crystal & case & functional & remark & BE(In 3d5/2) relative to E_vac of the surface prior to adsorption (single-line experimental calibration) [eV] \\
\hline
hydroxylated (111) surface of bixbyite-type In2O3 with a bridging OH coverage of 3.4 nm⁻² & surface In atom (bonded to 5 O, and to N of the adsorbate; 1.1 Å below the adsorbate-free surface's top heavy atom) beside the adsorbed product of the step O-Sn(NMe2)3* + H2O → O-Sn(NMe2)2(OH)* + HNMe2 (earlier: Sn(NMe2)4 binds at O-H and loses NMe2 as HNMe2), adsorbed at an areal density of 0.56/nm² & r²SCAN ΔSCF on r²SCAN+rVV10 geometries & its lab check passed, but had no case like this; its calibration, in a metal, may not carry over; the product may have lower forms & 448.34 \\